Computed values

As2Mg4O in I4/mmm, tetragonal was studied in r²SCAN, where its magnitude of C_Q(O) equals 0.534 MHz and its O NQR frequency ν_NQR (highest line) equals 0.160 MHz.
CaZn2(OH)6·2H2O in P2_1/c, monoclinic was studied in r²SCAN, where its magnitude of C_Q(Zn) equals 8.99 MHz and its Zn NQR frequency ν_NQR (highest line) equals 2.57 MHz.
AlCr3VS8 in R3m was studied in r²SCAN, where its magnitude of C_Q(Cr) equals 6.36 MHz, its Cr NQR frequency ν_NQR (highest line) equals 3.66 MHz, its V_zz(V) equals 5.41 ×10²¹ V/m², its electric field gradient asymmetry η at the vanadium nucleus equals 0.49, its magnitude of C_Q(V) equals 6.80 MHz and its V NQR frequency ν_NQR (highest line) equals 1.42 MHz.
LaBiSe3 in Pnma was studied in r2SCAN+rVV10, where its magnitude of C_Q(Bi) equals 133 MHz and its Bi NQR frequency ν_NQR (highest line) equals 22.2 MHz.
AsBrCdZn in R3m, rhombohedral was studied in r2SCAN+rVV10, where its magnitude of C_Q(Br) equals 34.3 MHz and its Br NQR frequency ν_NQR (highest line) equals 17.1 MHz.
Within r²SCAN, Pt2CuIn in P4/mmm is found to have a magnitude of C_Q(In) of 66.8 MHz and an In NQR frequency ν_NQR (highest line) of 11.1 MHz.
intermetallic BaMgZn2Ga in Imm2, orthorhombic was studied in r²SCAN, where its magnitude of C_Q(Mg) equals 3.14 MHz, its Mg NQR frequency ν_NQR (highest line) equals 0.868 MHz, its V_zz(Ga) equals 3.33 ×10²¹ V/m², its electric field gradient asymmetry η at the gallium nucleus equals 0.67, its magnitude of C_Q(Ga) equals 13.8 MHz and its Ga NQR frequency ν_NQR (highest line) equals 7.38 MHz.
intermetallic Ca2LaZn4 in Immm, orthorhombic was studied in r²SCAN, where its magnitude of C_Q(La) equals 23.2 MHz and its La NQR frequency ν_NQR (highest line) equals 4.78 MHz.
intermetallic MgZrZn17 in R3m, rhombohedral was studied in r²SCAN, where its magnitude of C_Q(Zr) equals 7.01 MHz and its Zr NQR frequency ν_NQR (highest line) equals 2.10 MHz.
Within r²SCAN, Cl2F4GeRb2 in C2/m, monoclinic is found to have a magnitude of C_Q(Ge) of 33.0 MHz, a Ge NQR frequency ν_NQR (highest line) of 5.49 MHz, a V_zz(Cl) of 16.2 ×10²¹ V/m², an electric field gradient asymmetry η at the chlorine nucleus of 0.04, a magnitude of C_Q(Cl) of 32.1 MHz and a Cl NQR frequency ν_NQR (highest line) of 16.1 MHz.
Within r²SCAN, Hf4Cu2O (hafnium copper oxide) in Fd-3m, cubic is found to have a magnitude of C_Q(O) of 0.206 MHz and an O NQR frequency ν_NQR (highest line) of 0.062 MHz.
Within r2SCAN+U, CsMgUBr6 (cesium magnesium uranium bromide) in P-31c, trigonal is found to have a magnitude of C_Q(Mg) of 0.735 MHz, a Mg NQR frequency ν_NQR (highest line) of 0.221 MHz, a V_zz(Br) of -9.70 ×10²¹ V/m², an electric field gradient asymmetry η at the bromine nucleus of 0.52, a magnitude of C_Q(Br) of 72.4 MHz and a Br NQR frequency ν_NQR (highest line) of 37.8 MHz.
Sr2Mn(BO3)2 in C2/m was studied in r2SCAN+U, where its magnitude of C_Q(Mn) equals 24.8 MHz, its Mn NQR frequency ν_NQR (highest line) equals 6.57 MHz, its V_zz(B) equals 2.65 ×10²¹ V/m², its electric field gradient asymmetry η at the boron nucleus equals 0.07, its magnitude of C_Q(B) equals 2.61 MHz and its B NQR frequency ν_NQR (highest line) equals 1.30 MHz.
NaAm3TaO6 in R-3c was studied in r²SCAN, where its magnitude of C_Q(Ta) equals 93.7 MHz, its Ta NQR frequency ν_NQR (highest line) equals 18.6 MHz, its V_zz(O) equals -1.04 ×10²¹ V/m², its electric field gradient asymmetry η at the oxygen nucleus equals 0.67, its magnitude of C_Q(O) equals 0.642 MHz and its O NQR frequency ν_NQR (highest line) equals 0.180 MHz.
Within r²SCAN, SrCuF6 (strontium copper fluoride) in R-3m, rhombohedral is found to have a magnitude of C_Q(Cu) of 1.32 MHz, a Cu NQR frequency ν_NQR (highest line) of 0.659 MHz, a V_zz(F) of 22.0 ×10²¹ V/m² and an electric field gradient asymmetry η at the fluorine nucleus of 0.23.
SrMnCuAs2 (strontium manganese copper arsenide) in I-4m2, tetragonal was studied in r²SCAN, where its magnitude of C_Q(Mn) equals 14.7 MHz, its Mn NQR frequency ν_NQR (highest line) equals 4.40 MHz, its V_zz(Cu) equals 1.40 ×10²¹ V/m², its electric field gradient asymmetry η at the copper nucleus equals 0.00, its magnitude of C_Q(Cu) equals 7.46 MHz and its Cu NQR frequency ν_NQR (highest line) equals 3.73 MHz.
Within r²SCAN, ScTaP in Pnma is found to have a magnitude of C_Q(Ta) of 607 MHz, a Ta NQR frequency ν_NQR (highest line) of 130 MHz, a V_zz(P) of 2.15 ×10²¹ V/m² and an electric field gradient asymmetry η at the phosphorus nucleus of 0.31.
Within r2SCAN+rVV10, Th2H2TeS2 in R-3m is found to have a magnitude of C_Q(S) of 1.18 MHz and a S NQR frequency ν_NQR (highest line) of 0.591 MHz.
Sr3ScTa2O9 in P-3m1 was studied in r²SCAN, where its magnitude of C_Q(Ta) equals 74.2 MHz and its Ta NQR frequency ν_NQR (highest line) equals 15.9 MHz.
MgBrCl (magnesium bromide chloride) in C2/m, monoclinic was studied in r2SCAN+rVV10, where its magnitude of C_Q(Br) equals 16.2 MHz, its Br NQR frequency ν_NQR (highest line) equals 9.25 MHz, its V_zz(Cl) equals -2.73 ×10²¹ V/m², its electric field gradient asymmetry η at the chlorine nucleus equals 0.34, its magnitude of C_Q(Cl) equals 5.39 MHz and its Cl NQR frequency ν_NQR (highest line) equals 2.75 MHz.
Within r2SCAN+rVV10, B3N3Cl6 in R3 is found to have a magnitude of C_Q(N) of 5.25 MHz and a N NQR frequency ν_NQR (highest line) of 4.61 MHz.
Within r2SCAN+U, Tutton salt K2Ni(SeO4)2·6H2O is found to have a magnitude of C_Q(Ni) of 13.8 MHz, a Ni NQR frequency ν_NQR (highest line) of 6.91 MHz, a V_zz(Se) of -1.56 ×10²¹ V/m² and an electric field gradient asymmetry η at the selenium nucleus of 0.75.
Within r2SCAN+rVV10, Cl8Cu2Ga2Se7 in C2/c, monoclinic is found to have a magnitude of C_Q(Ga) of 18.3 MHz and a Ga NQR frequency ν_NQR (highest line) of 10.4 MHz.
Within r²SCAN, NaBa2Fe2N3 in C2/c is found to have a magnitude of C_Q(Ba) of 75.2 MHz, a Ba NQR frequency ν_NQR (highest line) of 38.5 MHz, a V_zz(Fe) of 9.87 ×10²¹ V/m² and an electric field gradient asymmetry η at the iron nucleus of 0.79.
SrCuGa2 in Cmcm was studied in r²SCAN, where its magnitude of C_Q(Cu) equals 10.1 MHz, its Cu NQR frequency ν_NQR (highest line) equals 5.70 MHz, its V_zz(Ga) equals 5.29 ×10²¹ V/m², its electric field gradient asymmetry η at the gallium nucleus equals 0.52, its magnitude of C_Q(Ga) equals 21.9 MHz and its Ga NQR frequency ν_NQR (highest line) equals 11.4 MHz.
Within r²SCAN, intermetallic ScPdZn2 in Cmcm, orthorhombic is found to have a magnitude of C_Q(Pd) of 153 MHz, a Pd NQR frequency ν_NQR (highest line) of 44.6 MHz, a V_zz(Zn) of -2.79 ×10²¹ V/m², an electric field gradient asymmetry η at the zinc nucleus of 0.86, a magnitude of C_Q(Zn) of 8.22 MHz and a Zn NQR frequency ν_NQR (highest line) of 2.22 MHz.
Ba4CaMn2MoO12 in R3m, rhombohedral was studied in r2SCAN+U, where its magnitude of C_Q(Mo) equals 1.78 MHz and its Mo NQR frequency ν_NQR (highest line) equals 0.534 MHz.
intermetallic ScMg3Pd4 in P4/mmm, tetragonal was studied in r²SCAN, where its magnitude of C_Q(Pd) equals 66.0 MHz and its Pd NQR frequency ν_NQR (highest line) equals 18.1 MHz.
Within r²SCAN, SrMg2ZnF8 (strontium magnesium zinc fluoride) in Cmmm, orthorhombic is found to have a magnitude of C_Q(Mg) of 6.68 MHz, a Mg NQR frequency ν_NQR (highest line) of 1.85 MHz, a V_zz(Zn) of 2.89 ×10²¹ V/m², an electric field gradient asymmetry η at the zinc nucleus of 0.82, a magnitude of C_Q(Zn) of 8.53 MHz and a Zn NQR frequency ν_NQR (highest line) of 2.32 MHz.
SrPd5Bi2 in Immm was studied in r²SCAN, where its magnitude of C_Q(Bi) equals 396 MHz and its Bi NQR frequency ν_NQR (highest line) equals 61.5 MHz.
Ba2CaH6O16P4 in P2_1/c, monoclinic was studied in r²SCAN, where its magnitude of C_Q(Ca) equals 2.00 MHz and its Ca NQR frequency ν_NQR (highest line) equals 0.423 MHz.
Within r²SCAN, intermetallic ZrNbPd in P4/nmm, tetragonal is found to have a magnitude of C_Q(Nb) of 52.5 MHz, a Nb NQR frequency ν_NQR (highest line) of 8.74 MHz, a V_zz(Pd) of -8.10 ×10²¹ V/m², an electric field gradient asymmetry η at the palladium nucleus of 0.00, a magnitude of C_Q(Pd) of 129 MHz and a Pd NQR frequency ν_NQR (highest line) of 38.8 MHz.